Computed values

LDA gives the AbA–BcB stacking of bilayer WSSe with its Se-W-S sheets in Se-to-Se contact (-2% equibiaxial strain, bottom-up stacking notation, uppercase anions) (remark: not checked against measurements) an interlayer separation measured between the facing planes of atoms of 3.174 Å, an electrostatic potential offset between vacuum plateaus (top minus bottom) of -38.4 mV, an ω_shear (rigid layers) of 16.1 1/cm, an interlayer breathing mode of rigid layers of 25.8 1/cm, an energy separation of the two uppermost valence bands at the K point of 52 meV and a V_top − V_bottom (mean electrostatic potential at each layer's atoms) of -34.6 mV.
HSE06 on r²SCAN geometries gives an In atom (with a share of the trapped electrons; neighbours O at 2.12, 2.14, 2.20 and 2.25 Å; H at 1.80 Å; nearest metal In at 3.10 Å; 1.8 Å from the defect) at an O vacancy with one H 2.6 Å away (charge -1; as H on metal; the missing O was bonded to 2 In and 1 Ga; the metals nearest to the vacant site are Ga at 1.6 Å, In at 1.9 Å, In at 2.0 Å, Ga at 3.6 Å and In at 3.7 Å) in indium gallium oxide (amorphous, 1 In per 1 Ga) (remark: such values missed their lab check, which had only other elements; a learned potential made the glass; metals trap two of the electrons, and in HSE06 such forms are almost never as stable as charge +1) a ¹¹⁵In C_Q of -304 MHz and a quadrupole asymmetry parameter η of 0.63.
LAK ΔSCF on r²SCAN geometries predicts that an O atom (bonded to 4 Hf at 2.11 to 2.37 Å; 3.7 Å from the defect's centre; 4.3 Å into the monoclinic HfO2(001) from the electrode's outer plane) at H on O's site (1.6 Å into the monoclinic HfO2(001) from the electrode's outer plane) in a stack of Ti3AlC–monoclinic HfO2–Ti3AlC junction with all three layers (001)-oriented (remark: atoms' shifts narrowly missed their lab check; one small model of the interface; the stack's own moments are left out) has a ΔEB(O 1s) relative to the same atom in the defect-free system of -0.38 eV.
r2SCAN gives an O atom (bonded to 3 In and 1 Ga; 2.90 Å from the defect) at an O vacancy with one H 3.4 Å away (charge -1; as H on metal; the missing O was bonded to 3 In and 1 Zn; the metals nearest to the vacant site are Ga at 1.6 Å, In at 1.7 Å, In at 2.4 Å, Zn at 3.0 Å and In at 3.6 Å) in amorphous In-Ga-Zn-O (In:Ga:Zn = 2:1:1) (remark: not checked against measurements; a learned potential made the glass; metals trap two of the electrons, and in HSE06 such forms are almost never as stable as charge +1; without the cell's charged background, about 0.2 eV higher per unit of positive charge; with the core hole its sign may differ) an initial-state ΔBE(O 1s) vs. the O mean in the defect-free film of 0.53 eV and an initial-state O 1s core-level binding energy shift relative to the same atom in the defect-free structure of 0.19 eV.
transition-state theory with Eckart tunneling on PBE0-D3(BJ)//ωB97X-D3(BJ) predicts that BBr3 + (CH3)2NNH2 → BBr2NHN(CH3)2 + HBr (gas-phase protonolysis) (remark: the same calculation in ωB97M-V missed its lab check on rates; overstated, as the saddle lies below the reactants) has a log10 of the high-pressure-limit rate constant (cm³ molecule⁻¹ s⁻¹) at 100 °C of -12.9, a log10 of the high-pressure-limit rate constant (cm³ molecule⁻¹ s⁻¹) at 200 °C of -13.4, a log10 of the high-pressure-limit rate constant (cm³ molecule⁻¹ s⁻¹) at 300 °C of -13.8 and a log10 of the high-pressure-limit rate constant (cm³ molecule⁻¹ s⁻¹) at 400 °C of -14.0.
rev-vdW-DF2 gives the reaction CH2N* → HCN* + H* on Si-terminated Mo3Si(110) precovered with 17.7 Si per nm² (1.35 nm² cell) (remark: not checked against measurements; the surface itself rearranges; the layer rearranges into a higher form than its reference, and a lower one may exist; the layer rearranges into a lower form than its reference; the search may have missed a lower arrangement of the layer) a ΔE of reaction with adsorbates at infinite separation of 0.48 eV.
ωB97X-D3(BJ) predicts that gaseous ScCl2(OtBu)⁻ (doublet, anion of: (tert-butoxo)dichloroscandium) has a center–ligand internuclear distance R(Sc–Cl) of 2.419 Å, a distance between Sc and O of 1.915 Å, a Cl–Sc–Cl valence angle of 122 deg and a Cl-Sc-O bond angle of 119 deg.
r2SCAN predicts that a near-interface As vacancy at Al2O3 on cation-terminated In0.5Ga0.5As(001) (2.0 Å into the In0.5Ga0.5As from interface 1, the upper cation-terminated (001) face of In0.5Ga0.5As against Al2O3, at a site bonded to 2 Ga + 2 In, Fermi level at the VBM of In0.5Ga0.5As, against grey As) (remark: one site in one model; includes a wider rearrangement of the stack; not converged with the cell's size; not checked against measurements) has a defect formation energy in charge state -3 of 4.53 eV.
DD-r²SCAN predicts that a Ta–Ca defect pair (Ta_Hf–Ca_Hf) in monoclinic HfO2 [P2_1/c, monoclinic] (most stable configuration of each charge state) (remark: not checked against measurements) has an ε(2−/−) − Ev of 5.47 eV, a pressure coefficient of ε(-1/-2) − EV of 24 meV/GPa and a rate of change with pressure of EC − ET for the (-1/-2) level of -16 meV/GPa.
RPBE gives Ag_2 on clean RuO2(110) (no chemical reaction with the support) (remark: the same calculation in r2SCAN+rVV10 missed its lab check; the slab's magnetism may be an artefact) an energy change on going from the flat-lying to the heaped or upright form of 0.82 eV.
PBEsol + non-self-consistent spin-orbit coupling on rescaled r²SCAN geometries gives Pd2Al3 [P-3m1, trigonal] (remark: not checked against measurements) a ballistic conductance per cross-sectional area of the bulk crystal for [2-1-10] transport at 300 K of 0.555 ×10¹⁵ S/m².
r²SCAN ΔSCF on r²SCAN+rVV10 geometries predicts that a Si atom (in a molecule with no bond to the surface; bonded to 3 H and N; one of 3 alike) of intact adsorbed trisilylamine on amorphous Al2O3 with 7.2 OH groups/nm² (adsorbed at an areal density of 0.90/nm²) (remark: not checked against measurements; one small patch, and a learned potential made the glass; the surface is metastable, as it has a lower form) has a Si 2p3/2 core-electron binding energy shift (ΔCEBE) relative to Si attached to 3 H and N in an isolated SiH3(NSi2H6) molecule of -1.31 eV, a Si 2p3/2 initial-state shift with respect to Si bound to 3 H and N in the gas-phase SiH3(NSi2H6) molecule of -0.33 eV and a final-state relaxation contribution to the Si 2p3/2 BE shift with respect to the Si atom bonded to 3 H and N in the gas-phase SiH3(NSi2H6) molecule of -0.98 eV.
r²SCAN+rVV10 gives the band of the O-H stretch of weakly hydrogen-bonded OH bonded to Ge and Hf (one mode per cell) at the reacting site after the step O-H* + HfCl4 → O-HfCl3* + HCl on (OH + H)/Ge(100)-(2×1) with one pair on every dimer and all pairs oriented alike along the row (1.3 nm² per periodic cell) (remark: the product may have lower forms; rough for a hydrogen-bonded group) a 0→1 transition wavenumber (Morse oscillator estimate) of 3438 1/cm.
rev-vdW-DF2 gives the reaction AlI3* → AlI2* + I* on Al-terminated γ-TiAl(110) precovered with 4.4 N(CH3)2 per nm² (slab cell with a surface area of 1.37 nm²) (remark: this method missed its lab check on clean surfaces' barriers; the saddle has no imaginary mode on a rigid slab; the layer rearranges into a higher form than its reference, and a lower one may exist; any barrier to entering the layer is left out) a TS energy vs. gas-phase reactant of 0.25 eV.
r2SCAN gives an In atom (bonded to 6 O; 2.69 Å from the defect) at interstitial H (charge -1; as a hydroxyl; nearest metals Zn at 2.3 Å, In at 2.5 Å, Zn at 2.5 Å, In at 2.7 Å and In at 3.0 Å) in amorphous In-Ga-Zn-O (In:Ga:Zn = 3:1:1) (remark: not checked against measurements; a learned potential made the glass; metals trap two of the electrons, and in HSE06 such forms are almost never as stable as charge +1; without the cell's charged background, about 0.2 eV higher per unit of positive charge; with the core hole its sign may differ) an initial-state ΔBE(In 1s) vs. the In mean in the defect-free film of -0.56 eV and an initial-state In 1s core-level binding energy shift relative to the same atom in the defect-free structure of -0.34 eV.
RPBE//rev-vdW-DF2 predicts that Mo–ring bond cleavage in Mo(cyclo[CCHCHCHCHCH])(C6H6)* on Mo(110) to give adsorbed Mo(C6H6) and adsorbed cyclo[CCHCHCHCHCH] (remark: an adsorbate's ring lies on the surface, and has nearly left its metal; the saddle has no imaginary mode on a rigid slab) has a forward activation barrier from the adsorbed reactant of 0.87 eV.